formula & symmetry & functional & remark & enthalpy of formation [eV atom⁻¹] \\
\hline
Ta$_{2}$Mo & Cmcm & HSE06 & - & -0.17 \\
Ti$_{2}$Hf$_{3}$CN$_{4}$ & P-6m2 & HSE06 & doubtful: it includes the strain energy of another functional's geometry & -1.13 \\
ZrSn$_{2}$Ga & I4/mmm & PET-OMAD-S (machine-learned potential) & - & -0.35 \\
HfRuFeAl & F-43m & PBEsol & - & -0.52 \\
KTlCu$_{2}$Br$_{4}$ & I222 & PBEsol & - & -0.83 \\
BaInGeH & P3m1 & LAK & - & -0.53 \\
Ta$_{4}$Ti$_{3}$ & P6/mmm & HSE06 & doubtful: it includes the strain energy of another functional's geometry & 0.17 \\
SrAgLaIn & P4mm & HSE06 & - & -0.40 \\